DFT-LDA run on MoW2Nb2 (I4/mmm), Hf-for-Nb substitution (Hf_Nb), Hf doping level: 25% finished: average DOS within approximately ±0.4 eV of the Fermi level = 0.622 states/eV per atom
GGA-PBE run on theta-TaN (P-6m2), (11-20) surface, 7.3 Å film finished: vacuum work function = 4.48 eV [measured: TaN (phase not stated): work function = 4.3 eV (film, approximate, gate metal)]
DFT-LDA run on Cd4CsAs3 (R-3m), neutral Cs-site vacancy (V_Cs), supercell of 32 atoms finished: average DOS within approximately ±0.4 eV of the Fermi level = 0.262 states/eV per atom
SevenNet-l3i5+D3(BJ) (machine-learned potential) run on Mo2S3Se (Pm), sheet, 1 layer finished: cleaving energy = 0.53 J/m^2
HSE06@PBE run on WSTe (R3m) finished: calculated E_g^dir = 1.950 eV
r²SCAN run on BiSn3Ni3 (010) surface (Cm), 10.2 Å thick film finished: surface energy σ = 0.98 J/m^2
GGA-PBE run on MoNbSe4 (Cm), 2D sheet, 1 monolayer (remark: doubtful: it includes the strain energy of another functional's geometry) finished: formation energy from the elements = -0.75 eV atom⁻¹
r²SCAN+D3(BJ) run on Bi2Sb2Se3Te3 (Cm) finished: a-axis length = 7.293 angstrom, lattice parameter b = 4.210 angstrom, length of lattice vector c = 20.25 angstrom
GGA-PBE run on Sc4YN5 (100) surface (C2/m), 9.4 Å thick film finished: calculated band gap = 0.66 eV
GGA-PBEsol run on PbTe, 2D sheet finished: VBM depth below vacuum = 4.51 eV
GGA-PBEsol run on AlGaBi2Sb4 (I-42m) finished: calculated band gap = 0.00 eV
GGA-PBE run on MnP-type NiSi (100) surface (Pnma), 10.2 Å thick film finished: average DOS within approximately ±0.2 eV of the Fermi level = 0.410 states/eV per atom